hexagonal La2RhPtP2 in #187 / r²SCAN / Drude plasma energy ħΩ_p 3.39 eV / r.m.s. Fermi speed 5.88 ×10⁵ m/s / ρλ 25.8 ×10⁻¹⁶ Ω m² / min. plasma freq. 0.76 eV / ħω_p (max) 4.12 eV / product of resistivity and electron mean free path along the most favourable axis 17.5 ×10⁻¹⁶ Ω m²
cubic WFeCo2 in #225 / r²SCAN / Drude plasma energy ħΩ_p 4.34 eV / r.m.s. Fermi speed 3.99 ×10⁵ m/s / ρλ 10.7 ×10⁻¹⁶ Ω m² / charge-current spin polarization P_j -24 %
tetragonal Nb2MoGa2 in #127 / r²SCAN / Drude plasma energy ħΩ_p 2.44 eV / r.m.s. Fermi speed 3.36 ×10⁵ m/s / ρλ 30.3 ×10⁻¹⁶ Ω m² / min. plasma freq. 2.16 eV / ħω_p (max) 2.57 eV / product of resistivity and electron mean free path along the most favourable axis 29.0 ×10⁻¹⁶ Ω m²
BaAuSe2 in P4mm / r2SCAN+rVV10 / Drude plasma energy ħΩ_p 4.37 eV / r.m.s. Fermi speed 10.9 ×10⁵ m/s / ρλ 29.8 ×10⁻¹⁶ Ω m² / min. plasma freq. 0.26 eV / ħω_p (max) 5.35 eV / product of resistivity and electron mean free path along the most favourable axis 19.9 ×10⁻¹⁶ Ω m²
monoclinic Rh7SnBi2Te2 in #12 / r²SCAN / Drude plasma energy ħΩ_p 3.82 eV / r.m.s. Fermi speed 4.59 ×10⁵ m/s / ρλ 16.9 ×10⁻¹⁶ Ω m² / min. plasma freq. 1.44 eV / ħω_p (max) 4.57 eV / product of resistivity and electron mean free path along the most favourable axis 11.5 ×10⁻¹⁶ Ω m²
ScPd2Al2 in C2/m / r²SCAN / Drude plasma energy ħΩ_p 4.02 eV / r.m.s. Fermi speed 5.50 ×10⁵ m/s / ρλ 17.3 ×10⁻¹⁶ Ω m² / min. plasma freq. 3.37 eV / ħω_p (max) 5.00 eV / product of resistivity and electron mean free path along the most favourable axis 11.7 ×10⁻¹⁶ Ω m²
orthorhombic Y2ZnB2 in #65 / r²SCAN / Drude plasma energy ħΩ_p 4.59 eV / r.m.s. Fermi speed 4.82 ×10⁵ m/s / ρλ 12.1 ×10⁻¹⁶ Ω m² / min. plasma freq. 3.50 eV / ħω_p (max) 5.82 eV / product of resistivity and electron mean free path along the most favourable axis 7.66 ×10⁻¹⁶ Ω m²
Zr2MnPt in P4/mmm / r²SCAN / Drude plasma energy ħΩ_p 4.02 eV / r.m.s. Fermi speed 3.87 ×10⁵ m/s / ρλ 12.9 ×10⁻¹⁶ Ω m² / min. plasma freq. 1.89 eV / ħω_p (max) 4.74 eV / product of resistivity and electron mean free path along the most favourable axis 9.45 ×10⁻¹⁶ Ω m²
orthorhombic HfRh6In5 in #65 / r²SCAN / Drude plasma energy ħΩ_p 3.82 eV / r.m.s. Fermi speed 5.60 ×10⁵ m/s / ρλ 19.8 ×10⁻¹⁶ Ω m² / min. plasma freq. 3.05 eV / ħω_p (max) 4.96 eV / product of resistivity and electron mean free path along the most favourable axis 11.5 ×10⁻¹⁶ Ω m²
cubic TaH2 in #225 / r²SCAN / Drude plasma energy ħΩ_p 6.50 eV / r.m.s. Fermi speed 6.08 ×10⁵ m/s / ρλ 7.33 ×10⁻¹⁶ Ω m²
tetragonal Zr5InGa2 in #140 / r²SCAN / Drude plasma energy ħΩ_p 2.32 eV / r.m.s. Fermi speed 2.61 ×10⁵ m/s / ρλ 26.3 ×10⁻¹⁶ Ω m² / min. plasma freq. 2.20 eV / ħω_p (max) 2.38 eV / product of resistivity and electron mean free path along the most favourable axis 25.5 ×10⁻¹⁶ Ω m²
hexagonal HfZrP2 in #186 / r²SCAN / Drude plasma energy ħΩ_p 3.22 eV / r.m.s. Fermi speed 4.97 ×10⁵ m/s / ρλ 25.9 ×10⁻¹⁶ Ω m² / min. plasma freq. 2.42 eV / ħω_p (max) 3.56 eV / product of resistivity and electron mean free path along the most favourable axis 22.1 ×10⁻¹⁶ Ω m²